compound  system  method  remark  result
reaction Ru(acac)* + H* → Ru* + Hacac* on Ru(10-15)  Hacac: acetylacetone (enol), acac: acetylacetonate  harmonic transition-state theory on RPBE//rev-vdW-DF2  the saddle is only one stage's, and another may be higher; DFT didn't follow the whole path  log10 of the forward rate constant in s⁻¹ (200 °C, per site at unit coverages) -5.6; log10 of the forward rate constant in s⁻¹ (300 °C, per site at unit coverages) -2.3; log10 of the forward rate constant in s⁻¹ (400 °C, per site at unit coverages) 0.1; log10 of the backward rate constant in s⁻¹ (300 °C, per site at unit coverages) 2.7
5-layer stack of BN in Ab Ca Ac Ca Ac stacking  registry given bottom first, anions in caps  HSE06 on r2SCAN+rVV10 geometries  not checked against measurements  calculated band gap 5.59 eV